Calculated properties

LDA run on CuBSeS [I2_12_12_1, orthorhombic], periodic 1/1 multilayer (remark: doubtful) finished: average electron effective mass = 0.39 m0
rev-vdW-DF2 run on LuScH2Br4 [P-3m1, trigonal], periodic 2/2 multilayer finished: average electron effective mass = 4.00 m0
PBEsol+D3(BJ) run on CuCNSe [R3m, rhombohedral] finished: average electron effective mass = 0.48 m0
mBEEF run on α-AgGaO2 [R-3m] finished: average electron effective mass = 0.34 m0
HSE06 run on ZrSiO4 [I41/amd] (remark: doubtful) finished: average electron effective mass = 3.15 m0
rVV10 run on USbAsO6 [Cm, monoclinic], periodic 1/1 multilayer (remark: doubtful) finished: average electron effective mass = 7.64 m0
PBEsol run on YLuBi2O8 [C2], 1 + 1 superlattice finished: average electron effective mass = 0.28 m0
r²SCAN+D3(BJ) run on 4H-tin(IV) selenide finished: average electron effective mass = 0.30 m0; vs measured: SnSe2 (P-3m1): electron mass 0.4 m_e (single crystal, effective mass, n-type, uncertainty 0.2)